DFT results

pristine monoclinic HfO2(-111) slab after adding 3.1 HF per nm² as adsorbate, 1.31 nm² cell
functional: r²SCAN+rVV10
remark: a rebuilt layer, which a real surface needn't reach
change in vacuum level on surface modification, aligned to the potential in the slab interior: 0.37 eV